Simulation summary

MoW₂Si₆ (001) in Immm, 14.5 Å thin film by DFT (LDA) -> electronic density of states near the Fermi level (within about 0.2 eV) 0.435 states/eV per atom
low quartz (SiO₂) by DFT-PBE -> average high-frequency dielectric constant 2.418, mean long-wavelength refractive index 1.555, signed birefringence (n_ε − n_ω) 0.009; vs measured: electronic permittivity = 2.4 (α-quartz), refractive index = 1.544 (quartz, optical frequencies), size of the birefringence = 0.009 (quartz, approximate value)